Formula  Space group  Case  Method  Remark  Result  observed
tetragonal Mg2Nb2Ti  I4/mmm, tetragonal  -  HSE  -  computed VBM–CBM gap 0.00 eV  -
NiPTe  P3m1  -  r2SCAN+rVV10  -  cell length a 3.641 angstrom; c 4.743 angstrom; density ρ 6.626 g cm⁻³; avg. NN distance rNN 2.367 angstrom; mean interatomic distance between phosphorus and its 3 nearest neighbouring atoms 2.287 angstrom  -
Pb2AlNbO6  Fm-3m  -  GW (G₀W₀@PBEsol)  -  computed VBM–CBM gap 3.29 eV  -
tetragonal CuSO4  I-4, tetragonal  -  HSE  -  net spin moment 0.17 μ_B/atom  -
tetragonal AlSb  P4_2/mnm, tetragonal  -1.5% [110] uniaxial strain, lateral dimensions fixed  GLLB-SC  -  computed direct band gap 1.559 eV  unstrained AlSb (cubic): smallest direct gap = 2.3 eV (4.2 K, at the Γ point)
InGeSbTe3  P3m1  -  SevenNet-0 (machine-learned potential)  without LO-TO splitting  maximum zone-center phonon frequency (no LO-TO splitting) 165 cm-1  -
tetragonal Pd2PtCu  P4/mmm, tetragonal  lattice fixed to that of Pd2PtAu  SevenNet-0 (machine-learned potential)  without LO-TO splitting  maximum zone-center phonon frequency (no LO-TO splitting) 118 cm-1  -
tetragonal CoNi4Al5  P4/mmm, tetragonal  -  r²SCAN  -  D(E) averaged from about 0.2 eV below to about 0.2 eV above EF 0.427 states/eV per atom  -
tetragonal SrRuIrGa2  I-4m2, tetragonal  -  r²SCAN  -  density ρ 9.008 g cm⁻³; avg. NN distance rNN 2.643 angstrom; cell length a 4.292 angstrom; c 10.42 angstrom; ⟨d⟩ from the Sr site to its 18 NNs 3.407 angstrom  -
LaAgSn  F-43m  -  MS2  -  V/N 27.5 Å3/atom  -
monoclinic BaCaB2O5  C2, monoclinic  -  SevenNet-0 (machine-learned potential)  -  ΔEf -2.81 eV/atom  -
ZrTi2Mo  P4/mmm  -  HSE  -  V/N 18.0 Å3/atom  -
tetragonal BeCdGeO4  I-4, tetragonal  -  r²SCAN  -  ⟨ε∞⟩ 3.353; zero-frequency electronic refractive index (directional average) 1.831; refractive index difference ne − no -0.043  -
tetragonal BaScPt2Zn  I-4m2, tetragonal  -  r²SCAN  -  V/N 22.3 Å3/atom  -
cubic MnAl  Pm-3m, cubic  -1% (111) biaxial strain  r²SCAN  -  net spin moment 1.62 μ_B/atom  -
cubic Al3InAs4  P-43m, cubic  under 1.5 GPa pressure  r²SCAN  -  static dielectric constant ε0 11.0  -